When the ordered Sr2.5Ca0.5Zn2 (110) surface (P4/mmm) (film thickness 8.2 Å) is calculated with r2SCAN+D3(BJ)-ATM, the surface energy is 0.6 J/m2.
When the YGaN2 (11-20) surface (P3m1) (film thickness 7.0 Å) is calculated with TM, the calculated band gap is 1.4 eV.
When a neutral I interstitial in Cs2LiCrI6 (P-3m1) (30-atom supercell) is calculated with DD-r2SCANH, the calculated gap between filled and empty levels is 1.889 eV, the net spin moment of the cell is 10 μB and the largest spin moment on one atom is 3.330 μB.
When Ga5NP4 (Imm2) is calculated with GFN1-xTB (tight binding), the elastic Debye temperature is 384.6 K.
When the LaPdSi (11-20) surface (P63/mmc) (film thickness 8.4 Å) is calculated with HSE12s (remark: doubtful: it includes the strain energy of another functional's geometry), the surface energy is 1.4 J/m2.
When the FeSeS (010) surface (P21/c) (film thickness 5.5 Å) is calculated with r2SCAN+rVV10, the calculated smallest direct gap is 0.403 eV.
We ran r2SCAN+rVV10 on the Sr3CoC3N3 (0001) surface (P63/m) (film thickness 8.0 Å) and found that its calculated smallest direct gap is 0.702 eV.
When a neutral Sn interstitial in K2TaSnO6 (Fm-3m) (30-atom cell, from the pure elements) is calculated with PBEsol (remark: doubtful), the formation energy is -0.2 eV.
We ran HSE06 on the SrOsO3 (001) surface (C2/m) (film thickness 4.1 Å) and found that its electron affinity is 3.6 eV.
When the Fe3Pt2 (001) surface (I4/mmm) (film thickness 9.2 Å) is calculated with r2SCAN, the surface energy is 2.6 J/m2.
We ran PBEsol on Cs2LiSb (Cmcm) (remark: doubtful) and found that its hole mass (harmonic mean over directions) is 1.929 m_e.
When FeCo4PtNi6 (Immm) is calculated with PET-OMat-S (machine-learned potential), the bulk modulus is 195 GPa.